## Hf4C (Pm-3m)
vdW-DF-cx results
remark: doubtful: it includes the strain energy of another functional's geometry
enthalpy of formation: -0.28 eV atom⁻¹

## V10PtRh (Pmmm, no. 47), (1,1) superlattice
PBEsol results
enthalpy of formation: -0.27 eV atom⁻¹

## VSn (P6/mmm, no. 191)
r²SCAN-L results
remark: doubtful: it includes the strain energy of another functional's geometry
enthalpy of formation: -0.03 eV atom⁻¹

## Zr4Mn3Rh (P4/mmm, no. 123)
LDA results
remark: doubtful: it includes the strain energy of another functional's geometry
enthalpy of formation: -0.03 eV atom⁻¹

## Li2Lu2Pd2SiGe (R3m), 1 + 1 superlattice
SevenNet-0 (machine-learned potential) results
enthalpy of formation: -0.71 eV atom⁻¹

## Ba2CaMgCd2Sb2As2 (Cm, no. 8)
revTPSS results
remark: doubtful: it includes the strain energy of another functional's geometry
enthalpy of formation: -0.83 eV atom⁻¹

## Ag2SnP2 (P-3m1)
LDA results
remark: doubtful: it includes the strain energy of another functional's geometry
enthalpy of formation: 0.13 eV atom⁻¹

## SbP5 (Cm, no. 8)
PBEsol results
enthalpy of formation: 0.06 eV atom⁻¹

## AgGaS2 (P3m1)
PET-OMat-S (machine-learned potential) results
enthalpy of formation: -0.37 eV atom⁻¹
lab value: AgGaS2 (I-42d): formation enthalpy -302.8 kJ/mol (298 K, EMF)

## MoIr2Ga (P4/mmm)
r²SCAN results
enthalpy of formation: -0.43 eV atom⁻¹

## zircon-type LuVO4
SCAN+rVV10 results
remark: doubtful: it includes the strain energy of another functional's geometry
enthalpy of formation: -3.33 eV atom⁻¹

## tetragonal GeAs
SOGGA results
enthalpy of formation: 0.00 eV atom⁻¹